First-principles data

[ωB97X-D3(BJ)] transition state of the gas-phase ligand metathesis of WH(O)F3 with BH3 yielding WH2(O)F2 and BH2F, singlet channel, step 2 out of 2: B-F distance (bond that the reaction forms) = 1.34 Å, B-F Mayer bond order (bond that the reaction forms) = 1.04